First-principles data

At the DFT (r2SCAN) level, Au$_2$Ta$_2$Ge (#139) shows a magnetic moment per atom of 0.0 Bohr magnetons per atom.

At the the RPA on a reaction (on r²SCAN's orbitals, with some energies from r²SCAN) level, rock-salt ScAs (#225) (reaction: uptake_O2) (remark: with the correction of another form of a product) shows an exothermicity of O$_2$ uptake (RPA) of 8.98 eV per molecule.

At the r²SCAN+rVV10 level, Au$_2$SbI (#147) shows an atomic volume of 28 Å3/atom.

At the r²SCAN+U level, Fe$_3$CoCs$_3$O$_8$ (#1) shows an atomic volume of 19 Å3/atom.

At the DFT (r2SCAN) level, Cu$_4$Bi$_2$S$_5$ (#166) shows a ρ of 6.53 g/cm3, an E$_{hull}$ (compound itself excluded from the hull) of 118 meV/atom, a crystal binding energy relative to isolated atoms of 3.38 eV atom⁻¹ and a DOS at the Fermi level of 0.37 per eV per atom.

According to DFT (r2SCAN), Mn3CoH (P4/mmm) has a max. atomic moment of 3.29 μB, a μ_0M_s of 1.15 T, a magnitude of the spin polarisation of the Fermi-level density of states of 17 % and a lowest energy among non-FM spin configurations, referenced to FM of -128 meV per magnetic atom.

According to DFT (r2SCAN), IrNi$_2$Fe$_2$ (#59) has an atomic volume of 12 Å3/atom.

At the r²SCAN+rVV10 level, Hf$_3$BN$_5$ (#14) shows a formation energy from the elements of -1.8 eV atom⁻¹.

At the r²SCAN+rVV10 level, WSnTiO$_7$ (#4) shows an atomic volume of 11 Å3/atom.

At the DFT (r2SCAN) level, CoNi3 (Pmma) shows a stabilization energy of the best altermagnetic state over the best non-altermagnetic state of -78.9 meV per magnetic atom.

According to DFT (r2SCAN), CrTaTi (#63) has a max. atomic moment of 2.01 μB, a μ_0M_s of 0.00 T, a magnitude of the spin polarisation of the Fermi-level density of states of 0.00 % and a lowest energy among non-FM spin configurations, referenced to FM of -100 meV per magnetic atom.

According to r²SCAN+rVV10, PdLa$_2$S$_5$ (#14) has an atomic volume of 22 Å3/atom.

According to DFT (r2SCAN), the (112) surface of Al$_4$RhFe$_3$ (#139) has an E$_{surf}$ of 2.1 J/m^2.

According to r²SCAN+rVV10, HgReCl6 (R-3) has a ρ of 5.33 g/cm3, an E$_{hull}$ (compound itself excluded from the hull) of 33 meV/atom and a crystal binding energy relative to isolated atoms of 2.94 eV atom⁻¹.

At the r²SCAN+rVV10 level, Hf$_2$TeO$_6$ (#2) shows a ρ of 8.72 g/cm3, an E$_{hull}$ (compound itself excluded from the hull) of 57 meV/atom and a crystal binding energy relative to isolated atoms of 6.56 eV atom⁻¹.

According to DFT (r2SCAN), Sr$_6$O$_{14}$ (#12) has a ρ of 4.31 g/cm3, an E$_{hull}$ (compound itself excluded from the hull) of 13 meV/atom and a crystal binding energy relative to isolated atoms of 4.40 eV atom⁻¹.

At the r²SCAN+rVV10 level, Cs2Rb6AuTl6In5 (R-3) shows a ρ of 5.75 g/cm3, an E$_{hull}$ (compound itself excluded from the hull) of 10 meV/atom and a crystal binding energy relative to isolated atoms of 2.12 eV atom⁻¹.

At the hybrid DFT (HSE06) level, SrZnS2 (Pnma) shows a calculated electronic band gap of 3.4 eV.

According to DFT (r2SCAN), Ni$_2$AcGe (#166) has a ρ of 9.06 g/cm3, an E$_{hull}$ (compound itself excluded from the hull) of -6 meV/atom, a crystal binding energy relative to isolated atoms of 4.70 eV atom⁻¹ and a DOS at the Fermi level of 0.60 per eV per atom.

According to r²SCAN+U, the (010) surface of RuNi$_2$Mg$_2$Li$_3$O$_8$ (#35) (remark: may be polar) has an E$_{surf}$ of 1.3 J/m^2.

At the r²SCAN+rVV10 level, the (100) surface of GaLiBr$_4$ (#14) shows an E$_{surf}$ of 0.2 J/m^2.

According to DFT (r2SCAN), RuFeSi$_2$ (#4) has a formation energy from the elements of -0.5 eV atom⁻¹.

According to DFT (r2SCAN), the (20-21) surface of LiMnP (P-62m) has an E$_{surf}$ of 0.8 J/m^2.

According to DFT (r2SCAN), ZrLa$_3$N$_4$ (#142) has an atomic volume of 17 Å3/atom.